DFT results

formula, case, theory, remark, length of the new O-Si bond in the product [Å]
amorphous SiO2 with 4.1 OH per nm², "reaction C8H18O3P* + H2O → OctPO3H2 + OH* at a full inhibitor layer of octylphosphonic acid (bound by OctPO3H2 + OH* → PC8H18O3* + H2O; 4.1 per nm²), 1.45 nm² cell", r2SCAN+rVV10, one patch of a glass that a learned potential made; the reference surface relaxed to a lower form; the slab has a lower form, 1.65